Computed values

## N2TaTi2V (P4mm)
r2SCAN meta-GGA results
energy of formation: -1.3 eV per atom

## Nb4Al2CN (P-31m)
r2SCAN meta-GGA results
energy of formation: -0.7 eV per atom

## AlAs2Ga2N (P-3m1)
HSE06 hybrid DFT results
remark: doubtful: it includes the strain energy of another functional's geometry
energy of formation: 0.1 eV per atom

## SrMg6Al2 (P4/mmm)
rSCAN results
energy of formation: -0.1 eV per atom

## CHf2Se MAX phase
OFR2 results
energy of formation: -1.3 eV per atom

## Mn3RuTi4 (Pmmm)
r2SCAN meta-GGA results
remark: doubtful
energy of formation: -0.3 eV per atom

## Sn2SrTe3 (P-3m1)
PET-OMat-S (machine-learned potential) results
energy of formation: -0.8 eV per atom

## MoCo3Pt4 (I4/mmm)
r²SCAN-L results
energy of formation: -0.1 eV per atom